DFT results

| compound | case | method | remark | result |
|---|---|---|---|---|
| 70.5SiO₂-10.4CaO-13.2Na₂O-5.9MgO glass (mol%) | - | r2SCAN+rVV10 | a learned potential made the glass | harmonic cV at 500 K 0.986 J/(g K); harmonic cV at 600 K 1.04 J/(g K) |
| (SiO₂)₀.₅₇₉(MgO)₀.₃₂₈(Al₂O₃)₀.₀₉₃ glass | - | r2SCAN+rVV10 | a learned potential made the glass | site-averaged Al Born charge 2.71 e; site-averaged Mg Born charge 2.03 e; site-averaged O Born charge -1.68 e; site-averaged Si Born charge 3.09 e |
| amorphous Si20In12Te68 | - | r2SCAN+rVV10 | a learned potential made the glass | specific mass 4.96 g cm⁻³ |
| amorphous Zn46In20Ga17Si17 oxide | - | r2SCAN+rVV10 | a learned potential made the glass; this method failed its lab check; its conductivities tend to be low | thermal conductivity (Allen-Feldman, 100 K) 0.410 W m-1 K-1; thermal conductivity (Allen-Feldman, 150 K) 0.519 W m-1 K-1; thermal conductivity (Allen-Feldman, 200 K) 0.589 W m-1 K-1; thermal conductivity (Allen-Feldman, 250 K) 0.637 W m-1 K-1; thermal conductivity (Allen-Feldman, 400 K) 0.710 W m-1 K-1; thermal conductivity (Allen-Feldman, 500 K) 0.733 W m-1 K-1 |
| (La₂O₃)₀.₂₉₉(HfO₂)₀.₄₈₁(ZrO₂)₀.₂₂₁ glass | - | r2SCAN+rVV10 | a learned potential made the glass; this method failed its lab check; its conductivities tend to be low | thermal conductivity (Allen-Feldman, 600 K) 0.887 W m-1 K-1 |
| amorphous Al73Zr27 oxide | - | r2SCAN+rVV10 | a learned potential made the glass | gravimetric density 3.982 g cm⁻³; Young's modulus (Y) 154.045 GPa; average cation coordination number 5.117; mean bond length 1.920 Å; E_form -3.348 eV atom⁻¹ |
| Ni₅₃Ir₂₉Si₅N₁₃ glass | - | DFT-r2SCAN | a learned potential made the glass; this method failed its lab check | total thermal conductivity κ at 300 K 6.30 W m-1 K-1; electronic part of the thermal conductivity (κel) at 300 K 5.78 W m-1 K-1; phonon thermal conductivity at 300 K 0.53 W m-1 K-1 |
| (TiO₂)₀.₄₇₅(Nb₂O₅)₀.₁₃₇(PbO)₀.₂₇₅(La₂O₃)₀.₁₁₂ glass | - | DFT-r2SCAN | a learned potential made the glass | low-frequency dielectric constant 25.190 |
| (Ta₂O₅)₀.₇₀₂(HfO₂)₀.₂₄₆(Al₂O₃)₀.₀₅₃ glass | - | r2SCAN+rVV10 | a learned potential made the glass | specific mass 7.38 g cm⁻³ |
| (Nb₂O₅)₀.₁₂₁(Bi₂O₃)₀.₀₃₅(TeO₂)₀.₈₄₄ glass | - | r2SCAN+rVV10 | a learned potential made the glass | gravimetric density 5.521 g cm⁻³; Young's modulus (Y) 51.551 GPa; average cation coordination number 4.495; mean bond length 1.993 Å; E_form -1.538 eV atom⁻¹ |
| amorphous HfO2 | interstitial C, mean over sites | DFT-HSE06 | this method failed its lab check; a learned potential made the glass; often metastable | (+/0) donor level above the valence band 3.72 eV; (+/0) donor level below the conduction band 1.89 eV; (0/-) acceptor level above the valence band 3.72 eV; (0/-) acceptor level below the conduction band 1.89 eV; (+/-) transition level above the valence band 3.72 eV; (+/-) transition level below the conduction band 1.89 eV |
| amorphous 85TiO2-15ZrO2 (mol%) | - | r2SCAN+rVV10 | a learned potential made the glass | harmonic cV at 100 K 0.220 J/(g K); harmonic cV at 150 K 0.364 J/(g K); harmonic cV at 200 K 0.480 J/(g K); harmonic cV at 250 K 0.567 J/(g K); harmonic cV at 300 K 0.631 J/(g K); harmonic cV at 400 K 0.714 J/(g K) |
| (In₂O₃)₀.₆₉₅(MgO)₀.₃₀₅ glass | - | r2SCAN+rVV10 | a learned potential made the glass; this method failed its lab check; its conductivities tend to be low | thermal conductivity (Allen-Feldman, 100 K) 0.436 W m-1 K-1; thermal conductivity (Allen-Feldman, 150 K) 0.577 W m-1 K-1; thermal conductivity (Allen-Feldman, 200 K) 0.677 W m-1 K-1; thermal conductivity (Allen-Feldman, 250 K) 0.745 W m-1 K-1; thermal conductivity (Allen-Feldman, 400 K) 0.847 W m-1 K-1; thermal conductivity (Allen-Feldman, 500 K) 0.877 W m-1 K-1 |
| (TiO₂)₀.₇₄₂(Al₂O₃)₀.₁₈₂(Ta₂O₅)₀.₀₇₅ glass | - | r2SCAN+rVV10 | a learned potential made the glass; this method failed its lab check; its conductivities tend to be low | thermal conductivity (Allen-Feldman, 600 K) 1.33 W m-1 K-1 |
| (TiO₂)₀.₆₁₃(SiO₂)₀.₃₁₂(Ta₂O₅)₀.₀₇₅ glass | - | r2SCAN with HSE06's shift | a learned potential made the glass | calculated Tauc optical gap 4.333 eV; index of refraction at 633 nm 2.023 |
| Si₇₀N₃₀ glass (2.320 g/cc) | - | r2SCAN+rVV10 | a learned potential made the glass; this method failed its lab check; its conductivities tend to be low | Allen-Feldman thermal conductivity at 300 K 0.780 W m-1 K-1; Dth at 300 K 0.461 mm²/s |
| B₅₅H₄₅ glass (at.%, 1.846 g/cc) | - | r2SCAN with HSE06's shift | a learned potential made the glass; this method failed a lab check: refractive index | index of refraction at 633 nm 2.572 |
| Ge₃₆Sb₃₂Te₃₂ glass | - | r2SCAN+rVV10 | a learned potential made the glass | specific mass 5.68 g cm⁻³ |
| amorphous Co68Nb18Sc14 | - | DFT-r2SCAN | a learned potential made the glass | specific mass 7.73 g cm⁻³ |
| La₁₈.₁₈Si₁₈.₁₈O₆₃.₆₄ glass (at.%) | Hf_La, site-averaged, EF at VBM, referenced to hcp Hf and dhcp La | DFT-r2SCAN | the same calculation in HSE06 failed its lab check; a learned potential made the glass | defect formation enthalpy in charge state +1 -1.57 eV; defect formation enthalpy in charge state 0 2.42 eV; defect formation enthalpy in charge state -1 5.97 eV |
| (In₂O₃)₀.₈(Ga₂O₃)₀.₂ glass | - | r2SCAN+rVV10 | a learned potential made the glass | glass-limit thermal conductivity at 300 K from Cahill's formula 0.89 W m-1 K-1; Cahill minimum lattice thermal conductivity κ_min at high temperature 0.99 W m-1 K-1; longitudinal sound velocity 4.89 km/s; shear-wave velocity VS 2.46 km/s |
| (TiO₂)₀.₈₄(PbO)₀.₀₈(WO₃)₀.₀₈ glass | - | r2SCAN+rVV10 | a learned potential made the glass | harmonic cV at 100 K 0.204 J/(g K); harmonic cV at 150 K 0.319 J/(g K); harmonic cV at 200 K 0.410 J/(g K); harmonic cV at 250 K 0.480 J/(g K); harmonic cV at 300 K 0.531 J/(g K); harmonic cV at 400 K 0.598 J/(g K) |
| (Ga₂O₃)₀.₂₄₂(SnO₂)₀.₄₂₂(ZnO)₀.₃₃₅ glass | - | r2SCAN+rVV10 | a learned potential made the glass; this method failed its lab check; its conductivities tend to be low | thermal conductivity (Allen-Feldman, 600 K) 0.983 W m-1 K-1 |
| Ge₅Sb₄₈Se₄₇ glass | - | r2SCAN+rVV10 | a learned potential made the glass | harmonic cV at 100 K 0.195 J/(g K); harmonic cV at 150 K 0.222 J/(g K); harmonic cV at 200 K 0.234 J/(g K); harmonic cV at 250 K 0.240 J/(g K); harmonic cV at 300 K 0.243 J/(g K); harmonic cV at 400 K 0.247 J/(g K) |
| Fe₇₈Nb₁₀B₁₂ glass | - | DFT-r2SCAN | a learned potential made the glass | gravimetric density 7.647 g cm⁻³; mean number of nearest neighbours 12.36; mean bond length 2.564 Å; E_form 0.078 eV atom⁻¹ |
| amorphous Ge27As6Se40Te27 | - | r2SCAN+rVV10 | a learned potential made the glass | gravimetric density 4.716 g cm⁻³; Young's modulus (Y) 17.971 GPa; mean number of nearest neighbours 2.623; mean bond length 2.494 Å; E_form -0.083 eV atom⁻¹ |
| Ni₆₇Si₃₃ glass | - | DFT-r2SCAN | a learned potential made the glass; this method failed its lab check | κ_tot at 100 K 2.36 W m-1 K-1; κ_tot at 150 K 3.38 W m-1 K-1; κ_tot at 200 K 4.34 W m-1 K-1; κ_tot at 250 K 5.27 W m-1 K-1; κ_tot at 400 K 8.00 W m-1 K-1; κ_tot at 500 K 9.79 W m-1 K-1 |
| W₇₉Ta₂₁ glass | - | DFT-r2SCAN | a learned potential made the glass | gravimetric density 17.966 g cm⁻³; mean number of nearest neighbours 12.833; mean bond length 2.914 Å; E_form 0.344 eV atom⁻¹ |
| As₁₇Sb₂₄Te₈Se₅₁ glass | - | r2SCAN+rVV10 | a learned potential made the glass; its conductivities tend to be high | glass-limit thermal conductivity at 300 K from Cahill's formula 0.26 W m-1 K-1; Cahill minimum lattice thermal conductivity κ_min at high temperature 0.26 W m-1 K-1; longitudinal sound velocity 2.23 km/s; shear-wave velocity VS 1.16 km/s |
| amorphous Si92Ca8 oxynitride with 28% N | - | r2SCAN+rVV10 | a learned potential made the glass | gravimetric density 2.487 g cm⁻³; Young's modulus (Y) 98.527 GPa; average cation coordination number 4.101; mean bond length 1.742 Å; E_form -2.370 eV atom⁻¹ |
| Zr₃₃.₃₃O₆₆.₆₇ glass (at.%) | Os_Zr, average over sites | DFT-HSE06 | this method failed its lab check; a learned potential made the glass | (-/2-) double acceptor level above the valence band 3.79 eV; (-/2-) double acceptor level below the conduction band 1.41 eV |
| (SiO₂)₀.₇₇(Y₂O₃)₀.₁₄₉(TiO₂)₀.₀₈ glass | - | DFT-r2SCAN | a learned potential made the glass | E_form -3.138 eV atom⁻¹ |